Simulation summary

Within r²SCAN, a Ga atom (bonded to 5 O; 3.54 Å from the defect) at interstitial H (charge -1; as H on metal; nearest metals Ga at 1.6 Å, Ga at 3.3 Å, Ga at 3.4 Å, Ga at 3.5 Å and Ga at 3.5 Å) in amorphous GaZnO_x (Ga/Zn = 2/1) (remark: not checked against measurements; a learned potential made the glass; usually not the lowest form at this charge; without the cell's charged background, about 0.2 eV higher per unit of positive charge; with the core hole its sign may differ) is found to have an initial-state Ga 1s binding-energy shift (relative to its element's mean in the defect-free film) of 0.02 eV and an initial-state Ga 1s binding-energy shift (relative to the same atom without the defect) of 0.06 eV.